Formula & Symmetry & Theory & Shortest distance from Al to its first shell of neighbours [Å] & Longest distance from Al to its first shell of neighbours [Å] \\
\hline
In$_2$GaAlP$_3$Sb & Cm & HSE & 2.408 & 2.606 \\
V$_3$Zn$_6$Al$_2$Ga & C2/m & r²SCAN & 2.660 & 2.704 \\
strontium dialuminate & C2/c & r²SCAN & 1.723 & 1.810 \\